DFT results

SnGeTeSe (space group Cm)
functional: PBE
computed E_gap: 0.19 eV

t-ZrO₂
functional: HSEsol
computed minimum vertical band gap: 5.760 eV
lab value: ZrO2 (tetragonal, P42/nmc): smallest direct gap 5.87 eV (film, nanostructure, 5 nm layers in Al2O3 nanolaminate, Al2O3 absorption subtracted, optical transmission and reflection)

Ta₂WCN₂ (space group #38)
functional: r2SCAN+rVV10
electronic density of states near the Fermi level (within about 0.2 eV): 0.120 states/eV per atom

WTeMo₂O₁₂ (space group #8), -1% (001) biaxial strain
functional: PBEsol
a-axis lattice constant: 10.59 Å
unit cell dimension b: 10.58 Å
unit-cell parameter c: 3.889 Å
D_calc: 5.299 g/cm3
nearest-neighbor distance averaged over all atoms: 1.811 Å
min. W–1NN distance: 1.780 Å

ZrSi₃O₈ (space group #5)
functional: optB88-vdW
formation energy: -3.09 eV/atom

MnSnTa₂O₈ (space group #12), spin-polarized, FM
functional: HSE06
largest local magnetic moment (spin contribution): 4.561 μB

Mn3SnN (space group Pm-3m), on the lattice of Mn3GaN
functional: HSE06
remark: doubtful: the run may have ended in a false, metastable or unconverged electronic or spin state
magnetic moment: 0.45 μ_B/atom
lab value: unstrained Mn3SnN (perovskite, Pm-3m): saturation moment per atom 0.396 μB (ferromagnetic, per Mn atom)

Ga5P4As (space group R3m)
functional: PBEsol
computed E_gap: 1.04 eV
lab value: GaP0.8As0.2 (alloy, F-43m): band gap 2.06 eV (polycrystal, indirect, photovoltaic and luminescence)

ScAlO3 perovskite (space group Pnma)
functional: mBJ
computed minimum vertical band gap: 5.830 eV

AuO₂ (space group #63)
functional: PBE+D3(BJ)
a-axis lattice constant: 3.042 Å
unit cell dimension b: 10.73 Å
unit-cell parameter c: 5.118 Å
D_calc: 9.107 g/cm3
nearest-neighbor distance averaged over all atoms: 1.985 Å
min. O–1NN distance: 1.984 Å

CdMgSSe (space group #156), +0.75% (0001) biaxial strain
functional: PBE
strain energy: 0.642 meV per atom
mean in-plane stress σ_∥ (positive = tensile): 0.612 GPa

PbCl₂, ultrathin sheet, +0.5% uniaxial strain along the shortest lattice vector
functional: PET-OMAD-S (machine-learned potential)
strain energy: 0.052 meV per atom
uniaxial stress (tension positive): 0.068 N/m

CdGeS₂ (space group #140), +1.2% (001) biaxial strain
functional: PBE
computed E_gap: 0.00 eV

WC-type NbN
functional: PBEsol
a-axis lattice constant: 2.934 Å
unit-cell parameter c: 2.855 Å
D_calc: 8.341 g/cm3
nearest-neighbor distance averaged over all atoms: 2.215 Å
min. N–1NN distance: 2.215 Å
distance from N to its farthest first-shell neighbor: 2.215 Å
lab value: a = 2.95, c = 2.772 Å (WC type, N-deficient, NbN0.80-NbN0.90); NbN (phase not stated): density 8470 kg/m³, or 8.47 g/cm³

Ti₆AlSb (space group #187), at 7.5 GPa
functional: PBEsol
electronic density of states near the Fermi level (within about 0.2 eV): 1.001 states/eV per atom

IrPt₂NiSi₄ (space group #6)
functional: PET-OMat-S (machine-learned potential)
average volume per atom: 14.4 Å3/atom

W₄Se₃Te₅ (space group #156), +1.6% (0001) biaxial strain
functional: LDA
computed minimum vertical band gap: 0.710 eV

MnBr₂ (space group #12)
functional: LDA (VWN)
magnetic moment: 0.00 μ_B/atom

Cd3SeTe2 (space group P-3m1)
functional: PBE+SOC
computed E_gap: 0.00 eV

ZrWO₅ (space group #107)
functional: PBEsol
formation energy: -2.56 eV/atom

LiVS₃ (space group #161)
functional: PBEsol
hole effective mass (harmonic mean over directions): 0.654 m0

alpha-quartz SiO₂
functional: PBEsol
computed E_gap: 5.75 eV
lab value: band gap 9.0 eV (quartz, approximate)

NbSi (space group Cmmm)
functional: PBE
shear sound speed (polycrystalline): 3.461 km s⁻¹
elastic Debye temperature θ_D: 458.2 K

TlPbBr₃ (space group #221)
functional: SevenNet-l3i5 (machine-learned potential)
G_VRH: 6.82 GPa
VRH Young's modulus: 18.27 GPa
elastic tensor component C11: 44.80 GPa
elastic tensor component C12: 5.93 GPa
elastic tensor component C44: 2.77 GPa
Poisson's ratio (Hill): 0.339